Calculated properties

At the r²SCAN-D4//ωB97X-D3(BJ) level, the dissociative attachment process e + GaHF → F + GaH⁻ in the gas phase (remark: not checked against measurements) shows a thermodynamic energy threshold E_thr at 0 K of 3.96 eV.

According to PBE0-D3(BJ)//ωB97X-D3(BJ), the gas-phase dissociative ionization e⁻ + ScCp → Sc + Cp⁺ + 2 e⁻ (remark: not checked against measurements) has a thermodynamic energy threshold E_thr at 0 K of 12.02 eV.

At the r²SCAN-D4//ωB97X-D3(BJ) level, the gas-phase dissociative electron attachment e⁻ + GaMe2(dmp) → GaMe(dmp) + CH3⁻ (dmp: 3-dimethylaminopropyl) (remark: not checked against measurements) shows a thermodynamic energy threshold E_thr at 0 K of 3.17 eV.

According to r²SCAN-D4//ωB97X-D3(BJ), the gas-phase EI fragmentation pathway SO(OH)2 + e⁻ → SO2(OH) + H⁺ + 2e⁻ (parent molecule: sulfurous acid) (remark: not checked against measurements) has a thermodynamic energy threshold E_thr at 0 K of 17.01 eV.

At the B2GP-PLYP-D3(BJ)//ωB97X-D3(BJ) level, the formation of the Pt(OH)⁺/O⁻ ion pair in electron collisions with free PtO(OH) molecules (remark: not checked against measurements; spin-contaminated) shows a thermodynamic energy threshold E_thr at 0 K of 12.16 eV.

According to r²SCAN-D4//ωB97X-D3(BJ), ion-pair dissociation of gaseous AlCl into Al⁺ and Cl⁻ by electron impact (remark: not checked against measurements) has a thermodynamic energy threshold E_thr at 0 K of 7.74 eV.

According to CCSD(T)//ωB97X-D3(BJ), gas-phase dissociative attachment (e + SiCl2(OH)2 → OH⁻ + SiCl2(OH)) (remark: not checked against measurements) has a thermodynamic energy threshold E_thr at 0 K of 3.93 eV.

At the r²SCAN-D4//ωB97X-D3(BJ) level, the gas-phase ion-pair formation e⁻ + SnCl3(OH) → SnCl3⁺ + OH⁻ + e⁻ (remark: not checked against measurements) shows a thermodynamic energy threshold E_thr at 0 K of 10.60 eV.

According to B2GP-PLYP-D3(BJ)//ωB97X-D3(BJ), the gas-phase EI fragmentation pathway CF2Cl2 + e⁻ → CFCl2 + F⁺ + 2e⁻ (remark: this method's mean absolute error is over its lab check's limit) has a thermodynamic energy threshold E_thr at 0 K of 22.15 eV.

At the ωB97M-V//ωB97X-D3(BJ) level, the gas-phase ion-pair formation e⁻ + AlHF → AlH⁺ + F⁻ + e⁻ (remark: not checked against measurements) shows a thermodynamic energy threshold E_thr at 0 K of 9.98 eV.

According to PBE0-D3(BJ)//ωB97X-D3(BJ), the formation of the AsH⁺/H⁻ ion pair in electron collisions with free AsH2 molecules (remark: not checked against measurements) has a thermodynamic energy threshold E_thr at 0 K of 11.92 eV.

According to B2GP-PLYP-D3(BJ)//ωB97X-D3(BJ), the gas-phase dissociative electron attachment e⁻ + CuCp(N2) → Cu(N2) + Cp⁻ (remark: not checked against measurements; a ligand is only loosely held, with no true bond) has a thermodynamic energy threshold E_thr at 0 K of 1.73 eV.

According to PBE0-D3(BJ)//ωB97X-D3(BJ), the gas-phase DEA channel MnCl(CO)4 + e⁻ → MnCl(CO)3⁻ + CO (remark: not checked against measurements; the double hybrid and the other functionals disagree) has a thermodynamic energy threshold E_thr at 0 K of -1.11 eV.

According to r²SCAN-D4//ωB97X-D3(BJ), the gas-phase dissociative electron attachment e⁻ + TiEtCl → TiEt + Cl⁻ (remark: not checked against measurements) has a thermodynamic energy threshold E_thr at 0 K of 1.49 eV.

According to B2GP-PLYP-D3(BJ)//ωB97X-D3(BJ), the gas-phase dissociative ionization e⁻ + Se(OH)(OiPr) → Se(OiPr)⁺ + OH + 2 e⁻ (remark: not checked against measurements) has a thermodynamic energy threshold E_thr at 0 K of 11.08 eV.

At the ωB97M-V//ωB97X-D3(BJ) level, the gas-phase dissociative ionization e⁻ + YOBr → YBr + O⁺ + 2 e⁻ (remark: not checked against measurements) shows a thermodynamic energy threshold E_thr at 0 K of 20.38 eV.

According to r²SCAN-D4//ωB97X-D3(BJ), gas-phase negative ion formation via e⁻ + TiOF → TiO + F⁻ (remark: not checked against measurements; an electronic state is unsure) has a thermodynamic energy threshold E_thr at 0 K of 2.55 eV.

At the r²SCAN-D4//ωB97X-D3(BJ) level, the gas-phase EI fragmentation pathway WH4 + e⁻ → WH3 + H⁺ + 2e⁻ (remark: not checked against measurements) shows a thermodynamic energy threshold E_thr at 0 K of 16.55 eV.

At the ωB97M-V//ωB97X-D3(BJ) level, the gas-phase dissociative ionization e⁻ + RuCpEt → RuCp + C2H5⁺ + 2 e⁻ (remark: not checked against measurements) shows a thermodynamic energy threshold E_thr at 0 K of 11.04 eV.

At the r²SCAN-D4//ωB97X-D3(BJ) level, the gas-phase electron-impact dissociative ionization SiF2(NCO) + e⁻ → NCO⁺ + SiF2 + 2e⁻ (remark: not checked against measurements) shows a thermodynamic energy threshold E_thr at 0 K of 14.97 eV.

According to r²SCAN-D4//ωB97X-D3(BJ), the gas-phase dissociative ionization e⁻ + n-Si4H10 → SiH3SiH2SiH2⁺ + SiH3 + 2 e⁻ (parent molecule: tetrasilane) (remark: not checked against measurements) has a thermodynamic energy threshold E_thr at 0 K of 9.89 eV.

At the CCSD(T)//ωB97X-D3(BJ) level, the gas-phase reaction e + ReCl → Re⁺ + Cl + 2e (remark: not checked against measurements; includes a large, rough spin-orbit shift; a ground state's spin is unsure) shows a thermodynamic energy threshold E_thr at 0 K of 10.89 eV.

At the B2GP-PLYP-D3(BJ)//ωB97X-D3(BJ) level, the gas-phase dissociative electron attachment e⁻ + SiBr → Si⁻ + Br (remark: not checked against measurements) shows a thermodynamic energy threshold E_thr at 0 K of 2.45 eV.

According to B2GP-PLYP-D3(BJ)//ωB97X-D3(BJ), the gas-phase ion-pair formation e⁻ + (CH2SiH3)2 → SiH3CHCH2SiH3⁺ + H⁻ + e⁻ (parent molecule: 1,4-disilabutane) (remark: not checked against measurements) has a thermodynamic energy threshold E_thr at 0 K of 10.36 eV.